DFT results

We ran LAK on cubic CrRu3 intermetallic (space group Pm-3m) (+2.4% strain applied along the [001] axis) and found that its V/N is 14 Å³ per atom.